compound & system & theory & remark & result \\
\hline
bare Ta(110) surface & surface Ta atom (bonded to 10 Ta, and to Ga of the adsorbate; level with the adsorbate-free surface's top heavy atom; one of 2 alike) beside reacted GaMe3 (split into CH3Ga (on Ta) and 2 × CH3 (on Ta)), at a coverage of 0.81/nm² & r2SCAN ΔSCF on r2SCAN+rVV10 geometries & its lab check passed, but had no case like this; other products may be lower & EB(Ta 4f7/2) (EF = 0, calibrated to one experimental line) 21.76 eV; ΔBE(Ta 4f7/2) vs. the substrate peak 0.19 eV; Ta 4f7/2 initial-state shift vs. the substrate line 0.27 eV; final-state contribution to the Ta 4f7/2 core-level shift relative to the substrate peak -0.08 eV \\
bare cubic TaN(100), distorted & surface Ta atom (bonded to 5 N, and to N of the adsorbate; 0.6 Å below the adsorbate-free surface's top heavy atom) beside intact adsorbed HNMe2, coverage 0.65 per nm² & PBEsol ΔSCF on r2SCAN+rVV10 geometries & its lab check passed, but had no case like this; the thin slab distorts; the surface is metastable, as it has a lower form; the slab is probably too thin, so it may be 0.4 eV off; its calibration, in a metal, may not carry over & EB(Ta 4f7/2) (EF = 0, calibrated to one experimental line) 23.74 eV \\
amorphous Ta₂O₅ with a surface OH density of 4.7 nm⁻² & surface Ta atom (bonded to 5 O, and to N of the adsorbate; 3.7 Å below the adsorbate-free surface's top heavy atom) beside the adsorbed product of the step O-Ti(NMe2)3* + H2O → O-Ti(NMe2)2(OH)* + HNMe2 (earlier: Ti(NMe2)4 binds at O-H and loses NMe2 as HNMe2), at a coverage of 0.79/nm² & PBEsol ΔSCF on r2SCAN+rVV10 geometries & its lab check passed, but had no case like this; one small patch, and a learned potential made the glass; the surface is metastable, as it has a lower form; its calibration, in a metal, may not carry over; the product may have lower forms; less sure for a transition metal in a compound & Ta 4f7/2 core ionization energy (relative to the vacuum level of the surface with no adsorbate, calibrated using one experimental peak) 30.14 eV \\
hydroxylated m-HfO₂(1̄11) with 2.3 terminal OH, 2.3 bridging OH and 2.3 H₂O per nm² & Ta atom (in C8H24N4Ta; bonded to 4 N, and to 2 O of the surface) of the adsorbed product of the step O-H* + Ta(NMe2)5 → O-Ta(NMe2)4* + HNMe2, at a coverage of 0.76/nm² & PBEsol ΔSCF on r2SCAN+rVV10 geometries & its lab check passed, but had no case like this; its calibration, in a metal, may not carry over; the product may have lower forms; less sure for a transition metal in a compound & Ta 4f7/2 core ionization energy (relative to the vacuum level of the surface with no adsorbate, calibrated using one experimental peak) 29.65 eV \\